Calculated properties

We ran PBEsol on r²SCAN geometries on vacancy-mediated migration of Cr in Re [P6₃/mmc, hexagonal] (on Re's site, paired with a vacancy of Re) and found that its magnetic moment of Cr at the transition state is 0 μ_B.